Calculated properties

DFT (r2SCAN) run on ordered GaP0.25As0.25Sb0.5 in #38, neutral Ga interstitial (Ga_i), 32 atoms per supercell finished: largest displacement of a host atom = 0.195 Å
hybrid DFT (HSE06) run on ordered CuInTe0.5Se0.5S in #1 finished: me* = 0.10 m_e
hybrid DFT (HSE06) run on VW2Ge3Si3(110) in #107, t_film = 6.8 Å (remark: doubtful: it includes the strain energy of another functional's geometry) finished: surface energy σ = 2.25 J/m2
rVV10 run on Se2F in #1 finished: G_VRH = 9.20 GPa, VRH Young's modulus = 24.08 GPa, Poisson's ratio (Hill) = 0.308
DFT (r2SCAN) run on HgZn2Te3 in Imm2 finished: directionally averaged hole effective mass (harmonic mean) = 0.169 m_e
r2SCAN+SOC run on Zr5AgSn3 in #193 (remark: doubtful: it includes the strain energy of another functional's geometry) finished: formation enthalpy = -0.56 eV atom⁻¹
DFT-PBEsol run on Sc6RuIr4 in #71 finished: computed bandgap energy = 0.00 eV
hybrid DFT (HSE06) run on NiAs-type TiSe in P63/mmc, Ga substituting for Ti, 1 in 18 finished: substitution energy = 3.06 eV
DFT (r2SCAN) run on M-YNbO4, K incorporated on the Y sublattice (K_Y), sublattice concentration 1/4 finished: substitution energy = 10.53 eV
r2SCAN+SOC run on half-Heusler ErAuSn finished: net spin moment = 0.95 μB/atom
hybrid DFT (HSE06) run on ScFeSi in #129, Co incorporated on the Fe sublattice (Co_Fe), sublattice concentration 1/8 finished: substitution energy = -1.19 eV
BLYP run on TlCdSbBr6 in #149, neutral vacant Br site (Va_Br), 27 atoms per supercell finished: net μ_spin per cell = 1 μ_B, largest local magnetic moment (spin contribution) = 0.718 μ_B
MS1 run on MoRu3Si2 in P4/mmm, (101) surface, 11.0 Å film (remark: doubtful: it includes the strain energy of another functional's geometry) finished: surface energy σ = 3.00 J/m2
DFT (r2SCAN) run on Ru5Pt2(010) in #71, t_film = 9.5 Å finished: mean density of states in a window of roughly ±0.2 eV centred on EF = 1.235 states/eV per atom
DFT-PBEsol run on Ta2VFe in #123 finished: net spin moment = 0.05 μB/atom
r2SCAN+SOC run on HfSi2 in C2/c, Nb substituting for Si (next to 4 Hf and 4 Si), 1 in 20 finished: mean density of states in a window of roughly ±0.4 eV centred on EF = 0.322 states/eV per atom
DFT-PBEsol run on Ag3Al, thin (11-20)-oriented layer, t ≈ 9 Å, outermost Ag atoms replaced with Au finished: mean distance to the closest neighbouring atom = 2.648 Å, thickness between the outermost atoms = 7.511 Å, substituent–host NN distance in the slab = 2.531 Å
DFT (r2SCAN) run on HfPtPd2(100) in #139, t_film = 7.9 Å finished: surface energy σ = 2.10 J/m2
DFT (r2SCAN) run on Fr2KAlCl6 in #225 finished: computed lowest direct band-gap energy E_dir = 5.356 eV
DFT (r2SCAN) run on YScInN3(010) in #59, t_film = 9.4 Å finished: computed bandgap energy = 1.62 eV
rev-vdW-DF2 run on MgLaPd2Ge2, thin (10-10)-oriented layer, ~8 Å thick, indexed on the ordered crystal's axes finished: mean density of states in a window of roughly ±0.2 eV centred on EF = 0.575 states/eV per atom
hybrid DFT (HSE06) run on Hf3C in P6322 finished: computed bandgap energy = 0.00 eV
hybrid DFT (HSE06) run on Ca2Pt3AlSi4 in #21, Ni incorporated on the Pt sublattice (Ni_Pt) (4-fold site), sublattice concentration 1/9 finished: mean density of states in a window of roughly ±0.4 eV centred on EF = 0.294 states/eV per atom
HISS run on Rb2CuTaSe4(010) in #70, t_film = 17.3 Å (remark: doubtful: it includes the strain energy of another functional's geometry) finished: surface energy σ = 0.21 J/m2